First-principles data

According to DFT (r2SCAN), gadolinium disilicate (C2/m) has a formation energy of -3.44 eV per atom.

At the r2SCAN+rVV10 level, Mg2CdTe3 (Cc) shows a formation energy of -0.86 eV per atom.

According to DFT (r2SCAN), BaO2 (C2/c) has a formation energy of -2.06 eV per atom. Experiment gives BaO2 (I4/mmm) a formation enthalpy of -629.7 kJ/mol (298 K).

According to DFT (r2SCAN), SrAlO(BO3) (Pccn) has a formation energy of -3.06 eV per atom.

At the r2SCAN+U level, LiCeO2 (P21/c) shows a formation energy of -3.12 eV per atom.

According to DFT (r2SCAN), SmPtP (P-6m2) has a formation energy of -1.52 eV per atom.

According to DFT (r2SCAN), CuGa5S8 (P-42m) has a formation energy of -0.78 eV per atom.

At the r2SCAN+rVV10 level, SrGaAlTe4 (P4/nbm) shows a formation energy of -0.94 eV per atom.

At the r2SCAN+U level, BaLa2Fe2O7 (I4/mmm) shows a formation energy of -2.89 eV per atom.

According to DFT (r2SCAN), BiRuO4 (Cmcm) has a formation energy of -1.18 eV per atom.

According to r2SCAN+rVV10, Ba3Si2P4 (C2/c) has a formation energy of -1.01 eV per atom.

According to DFT (r2SCAN), PbHfS3 (Pnma) has a formation energy of -1.36 eV per atom.

According to DFT (r2SCAN), AgPSe (Pnma) has a formation energy of -0.08 eV per atom.

At the r2SCAN+U level, K4Fe3F12 (C2/m) shows a formation energy of -2.87 eV per atom.

According to DFT (r2SCAN), Pb2TeO5 (C2/c) has a formation energy of -1.25 eV per atom.

At the r2SCAN+rVV10 level, tantalum oxide trifluoride (Cmcm) shows a formation energy of -3.44 eV per atom.